Simulation summary

The reaction Si2H6(g) → Si2H5* + H* (dissociative adsorption) at the two atoms of one dimer (bare Ge and bare Ge) on clean Ge(001)-2×1 with −3.0% in-plane biaxial strain (surface supercell of 2.41 nm²) was studied in r2SCAN+rVV10, where its ZPE shift of the forward reaction barrier, from the adsorbed state equals -0.05 eV, its zero-point energy correction to the transition-state energy relative to the separated reactants equals -0.03 eV, its zero-point correction to E$_{ads}$ before reaction equals 0.03 eV and its ΔE$_{ZPE}$ of the product state, referenced to the separated reactants equals 0.01 eV.

Within RPBE//rev-vdW-DF2, the reaction SiHOH* → SiOH* + H* on Mo(110) is found to have an E$_{TS}$ − E$_{IS}$, with the adsorbed reactant as initial state of 0.03 eV.

The reaction [C4H9S]* + TiCl4 → Cl* + [C4H9S]TiCl3 at a full inhibitor layer of butanethiol (bound by BuSH → C4H9S* + ½ H2; 5.6 per nm²), less one molecule per cell, on pristine (100) surface of TiN (supercell area 1.78 nm², p$_{gas}$ = 10 Pa) was studied in transition-state theory on r2SCAN+rVV10 (remark: not checked against measurements; from a constrained structure, not a true saddle; its electronic state is in doubt; the reference layer relaxed to a lower form; with estimated vibrations), where its Arrhenius activation energy referenced to the adsorbed state at 250 °C equals 0.88 eV, its log10 of the pre-exponential factor for the reaction from the adsorbed state in s⁻¹ at 250 °C equals 11.1 and its log10[k(250 °C)/s⁻¹] for the adsorbed precursor state reacting equals 2.6.

Within RPBE//rev-vdW-DF2, dissociation of adsorbed CH$_3$C(O)CHC(CH$_2$)O into CH$_3$CCHC(CH$_2$)O* and O* on Al-terminated θ-CuAl$_2$(001) (remark: not checked against measurements) is found to have a ΔE$_{rxn}$ (species adsorbed separately) of -1.14 eV.